First-principles data

When Mn2NF [#65] is calculated with r2SCAN meta-GGA (remark: the magnetic order is undecided), the largest atomic magnetic moment is 4.13 μB, the saturation magnetization is 0.09 T, the unsigned degree of spin polarisation at E_F is 34 % and the ferromagnetic stabilization energy relative to the lowest competing magnetic order is -155 meV per magnetic atom.
When BeGeW2Te6 [#2] (compare: mixture) is calculated with BEEF-vdW against the same mixture relaxed again, the E(compound) − E(competing-phase mixture) in BEEF-vdW is 23 meV per atom.